At the HSE06 level, a sheet of Ge2SeTe (remark: doubtful) shows an ionization energy of 4.23 eV.
At the HSE06 level, a sheet of Bi2O2ClBr (+2% biaxial strain in its plane) shows an ionization energy of 8.16 eV.
According to mTASK, a two-dimensional crystal of WMoS3Se (-1% uniaxial strain in its plane, at right angles to a shortest lattice vector) (remark: doubtful) has an ionization energy of 5.83 eV.
At the r2SCAN+rVV10 level, a two-dimensional crystal of CdSn5O6 (remark: doubtful) shows an ionization energy of 5.04 eV.